Within r2SCAN+rVV10, a surface In atom (bonded to 5 O, and to O of the adsorbate; 1.4 Å below the adsorbate-free surface's top heavy atom; one of 2 alike) beside reacted hexafluoroacetylacetone (enol) (split into C5HF6O2 (on In) and H (on O)) on hydroxylated cubic bixbyite In2O3(111) (3.4 bridging OH/nm²) (coverage 0.56 per nm²) (remark: other products may be lower) is found to have a d_min(In–O) of 2.12 Å, a longest In–O bond of 2.30 Å and a d(In–O_ads) of 2.32 Å.